First-principles data

When As2EuOs2 [I4/mmm, #139] is calculated with r2SCAN, the bulk modulus is 80 GPa.

When Nb7Sb [P4/mmm, #123] is calculated with PBE, the bulk modulus is 164 GPa.

When Zr3Tl [Pm-3m] is calculated with r2SCAN, the bulk modulus is 101 GPa.

When AsSc2Se [P4/mmm, #123] is calculated with r2SCAN, the bulk modulus is 91 GPa.